Computed values

AlPd3PtIr3 (C2/c, No. 15) by DFT-r2SCAN → θD from the mean sound velocity 346.8 K